We ran the study of doping limits (r2SCAN+rVV10, against HSE06's band edges) on Ag2HgSnTeSe3 (space group P1) and found that its n-type doping limit below the conduction band minimum is 0.06 eV. When Ruddlesden–Popper Ba$_{3}$Sn$_{2}$O$_{7}$ is calculated with r²SCAN, the volumetric mass density is 6.81 g cm⁻³, the formation energy with respect to competing phases is -1 meV/atom and the cohesive energy per atom is 5.23 eV atom⁻¹. When Zn$_{8}$MnTa$_{15}$N$_{32}$ (space group P1) is calculated with r²SCAN, the volume is 11.8 Å^3/atom. We ran r²SCAN on the (113) facet of In$_{2}$SnTe (space group P$\bar{4}$m2) and found that its surface formation energy is 0.42 J/m2. We ran r²SCAN on Co$_{5}$SiB$_{2}$ (space group I4/mcm) and found that its volume is 9.2 Å^3/atom. When ZnBeGe2N4 (space group I-4) is calculated with MS2, the calculated lowest direct bandgap is 2.52 eV. We ran r²SCAN on PaC (space group Fm-3m) (no spin) and found that its calculated VBM–CBM gap is 0.00 eV. When the (0001) surface of α-Sr3(PO4)2 (space group R-3m) is calculated with G0W0@r2SCAN, with the vacuum from r2SCAN, the depth of the G0W0 quasiparticle conduction band edge below the vacuum level is -2.34 eV and the ionisation energy of the most stable surface (G₀W₀) is 6.45 eV. We ran r²SCAN on the (100) facet of YPtAl (space group Pnma) and found that its WF is 2.77 eV. We ran r²SCAN on Sc$_{3}$As$_{2}$Se (space group Immm) and found that its formation enthalpy is -1.73 eV atom⁻¹. We ran r2SCAN+rVV10 on ZrSi2O6 (space group C2/c) and found that its volumetric mass density is 3.54 g cm⁻³, its formation energy with respect to competing phases is 72 meV/atom and its cohesive energy per atom is 6.90 eV atom⁻¹. When the (100) facet of calcium-ferrite-type CaGa$_{2}$O$_{4}$ (space group Pnma) is calculated with r2SCAN+rVV10, the surface formation energy is 1.55 J/m2. When Mg$_{8}$Cd$_{15}$SnS$_{24}$ (space group P1) is calculated with r2SCANh, the magnetization M is 0.00 Bohr magnetons per atom. When the (131) facet of Ba$_{3}$AuIn (space group Fmmm) is calculated with r²SCAN, the adsorption energy E$_{ads}$ of H at the r2SCAN level is -0.85 eV, the adsorption energy E$_{ads}$ of O at the r2SCAN level is -2.74 eV and the E$_{ads}$(H) − E$_{ads}$(O) (r2SCAN) is 1.89 eV. We ran r2SCAN+U on MnFe$_{7}$(PO$_{4}$)$_{8}$ (space group Pm) (remark: the magnetic order is undecided) and found that its magnetization M is 0.02 Bohr magnetons per atom. We ran the study of a defect (r2SCAN, against HSE06's band edges) on Mg$_\text{i}$ in Sr$_{6}$CaSn(BO$_{3}$)$_{6}$ (space group R$\bar{3}$) and found that its defect formation energy (DFE) with E$_{F}$ at the center of the band gap, under defect-favoring growth conditions is 3.07 eV and its midgap interstitial formation energy E$_{form}$ relative to the elemental phase is -0.21 eV.